1. fluorinated α-Al2O3(0001) with 10.2 F/nm², ligand transfer F* + SiCl3(CH3) → Cl* + SiFCl2(CH3), which hands Cl to a top Al atom (originally bonded to 2 O and 2 F), surface area of 1.37 nm² per cell: ωB97M-V//r2SCAN+rVV10 (remark: r2SCAN+rVV10 missed its lab check on barriers; a more strongly bound state lies off this path; the barrier may be largely the molecule's release from another site; the starting site has a lower form) overall barrier (largest rise from any state to a later one, desorption included) 0.60 eV
2. α-cristobalite SiO2(101) slab terminated by 4.9 single Si–OH groups per nm² of surface, etch step (*O)2SiF2 + HCl(g) + NH3(g) → (*O)SiClF2 + *OH + NH3(g) (HCl breaking the Si-O back bond, with NH3 as the proton's relay; once the site has reacted with 1 HF), simulation cell of 1.63 nm²: HSE06-D3(BJ)//r2SCAN+rVV10 with a CCSD(T) cluster correction (remark: r2SCAN+rVV10 missed its lab check on barriers; a better way to the gas may need less; a higher saddle may lie on the way; a proton is already shared or passed in the adsorbed state; the saddle covers only a later part of the step) overall barrier (largest rise from any state to a later one, desorption included) 2.04 eV